DFT results

Calculations on CaLaFeCrO6 in Pc with HSE06 yield a theoretical band-gap energy of 2.17 eV.
Calculations on Mg2CrWO6 in P1 with r2SCAN+U yield a per-atom electron population of the occupied Cr(3d) states of 4.1, an occupied Cr 3d band center relative to the valence band maximum of -3.31 eV, a per-atom electron population of the occupied W(5d) states of 3.2, an occupied W 5d band center relative to the valence band maximum of -5.53 eV, a per-atom electron population of the occupied O(2p) states of 5.1 and an occupied O 2p band center relative to the valence band maximum of -4.59 eV.
Calculations on K4N2Br3 in C2/c with r2SCAN+rVV10 yield a theoretical minimum direct band gap of 0.88 eV.
Calculations on LiSrLaO3 in Pnma with r2SCAN yield an electron density-of-states effective mass of 1.2 mₑ, an effective density of states in the conduction band at room temperature of 3.4e+19 cm^-3, a gap to the next-higher conduction band of 0.09 eV, a hole effective mass of 3.5 mₑ, a DOS effective mass m*_DOS (holes) of 4.6 mₑ and a Nv at room temperature of 2.5e+20 cm^-3.
With r2SCAN, we obtain for ordered ZrSn0.5Ge0.5Te in P-4m2 a DOS at EF of 0.16 per eV per atom.
Calculations on CsBiS2 in R-3m with r2SCAN+rVV10 yield an electron density-of-states effective mass of 0.38 mₑ, an effective density of states in the conduction band at room temperature of 5.8e+18 cm^-3, a gap to the next-higher conduction band of 1.38 eV, a hole effective mass of 1.1 mₑ, a DOS effective mass m*_DOS (holes) of 4.9 mₑ and a Nv at room temperature of 2.7e+20 cm^-3.
Calculations on SrCu3Al2 in Cmcm with r2SCAN yield an unscreened Drude ħω_p of 3.86 eV, a minimum Drude plasma frequency over polarization directions of 3.48 eV, a lowest plasmon frequency of 12.07 eV, a −Re(ε)/Im(ε) at a wavelength of 633 nm of 0.33, a solar absorptivity of the opaque material of 38 % and a visible light transmittance of a 10 nm film of 29 %.
Calculations on Ca2HgPb in Fm-3m with r2SCAN yield an elastic stiffness constant C11 of 82.1 GPa, an elastic stiffness constant C12 of 16.5 GPa and an elastic stiffness constant C44 of 27.6 GPa.
Calculations on Cu6OF11 in P1 with r2SCAN yield an average QTAIM charge of Cu of 1.45 e, an average QTAIM charge of O of -0.93 e and an average QTAIM charge of F of -0.70 e.
With r2SCAN, we obtain for LiTaO3 in Pnma an electric field gradient (EFG) Vzz at lithium nuclei of 0.23 ×10²¹ V/m², a η of the EFG at Li of 0.23, a magnitude of the Li quadrupole coupling constant of 0.219 MHz, a highest Li NQR frequency of 0.110 MHz, an electric field gradient (EFG) Vzz at tantalum nuclei of -39.2 ×10²¹ V/m² and a η of the EFG at Ta of 0.86.
With r2SCAN, we obtain for Ni2PdSi in Cmcm an interband contribution to ε2 at 3 eV of 9.8 and an interband contribution to ε2 at 5 eV of 6.8.
With r2SCAN, we obtain for Ag2HfSn in P4/mmm an interband contribution to ε2 at 3 eV of 14 and an interband contribution to ε2 at 5 eV of 7.7.
With r2SCAN, we obtain for Sc3CoC4 in Immm an interband contribution to ε2 at 3 eV of 9.3 and an interband contribution to ε2 at 5 eV of 7.8.
With r2SCAN, we obtain for MgZrPtAg in F-43m a nearest-neighbour Mg–Ag distance of 2.86 angstrom, a nearest-neighbour Mg–Pt distance of 2.86 angstrom and a nearest-neighbour Zr–Pt distance of 2.86 angstrom.
Calculations on LaSc2Ag2 in P4/mbm with r2SCAN yield a La 5d contribution to N(EF) in states per eV per La atom of 1.04, a La 4f contribution to N(EF) in states per eV per La atom of 0.082, a Sc 3d contribution to N(EF) in states per eV per Sc atom of 0.72 and an Ag 4d contribution to N(EF) in states per eV per Ag atom of 0.050.
With r2SCAN, we obtain for Ti2TaZn in P4/mmm an interband contribution to ε2 at 3 eV of 16 and an interband contribution to ε2 at 5 eV of 9.4.